Computed values

| compound | symmetry | case | method | remark | ionisation energy [eV] |
|---|---|---|---|---|---|
| Bi2Sb2STe5 | - | neutral Va_{Te} (site 3 of 5) in a sheet, 20-atom cell | PBEsol | doubtful | 4.76 |
| CuAsF5 | #15 | sheet, 2 layers | LDA | not the ground state; doubtful: the k-points may have missed a band edge, or a crossing of bands | 8.18 |
| (100) CaPdBN surface | #129 | 9.3 Å film | r2SCAN+SOC | - | 3.08 |
| Zn3SeTe2 | P63mc | (10-10) surface, 7.2 Å film | r2SCAN | - | 5.44 |
| (010) In3AlN2As2 surface | #8 | 5.5 Å film | HSE06 | - | 5.29 |
| (11-20) YAuO2 surface | #166 | 12.4 Å film | HISS | - | 5.32 |
| InSbS | C2/m | sheet, 1 layer | HSE06+D3 | - | 5.79 |
| (010) MgZn2O3 surface | #9 | 14.5 Å film | HISS | - | 7.17 |
| La2PbI2 | #166 | sheet, 1 layer | LDA | - | 4.44 |
| HfTi2Se6 | #162 | sheet, 1 layer | r2SCAN+D3(BJ) | - | 5.47 |
| InAlS3 | - | Se_{S} (site 1 of 3) in a sheet, 1 in 24 | SCAN | - | 7.09 |
| AgBSe2 | - | Al_{B} in a sheet, 1 in 8 | HISS | doubtful | 6.45 |
| AuCuGa2O4 | P-6m2 | (11-20) surface, 6.0 Å film | HISS+SOC | - | 5.40 |
| (11-20) ScBN2 surface | #156 | 6.1 Å film | HLE17 | - | 3.73 |
| (100) ordered Hg0.5Zn0.5Se surface | #33 | 10.7 Å film | PBEsol | - | 5.48 |
| SnTeS4 | Pmn21 | sheet, 4 layers | LDA | doubtful | 5.90 |